At the r2SCAN meta-GGA level, Cs$_{2}$KCo$_{3}$Se$_{6}$ (No. 12) (biaxial ε$_{∥}$ = -1.2%, (100) plane) shows an average volume per atom of 22.7 Å^3/atom.